Within mBEEF, the (100) surface of K2SnBr4 in C2/m (12.4 Å film) (remark: doubtful: it includes the strain energy of another functional's geometry) is found to have an E_surf of 0.10 J/m².

the (110) Ti₂V₂Ir surface in I4/mmm (4.3 Å film) was studied in DFT (r2SCAN), where its E_surf equals 2.41 J/m².